DFT results

compound; symmetry; theory; mean distance from Cu to its 6 nearest neighbours [Å]; mean distance from Li to its 6 nearest neighbours [Å]
LiCu2VS3Se; Cm; hybrid DFT (HSE06); 2.470; 2.665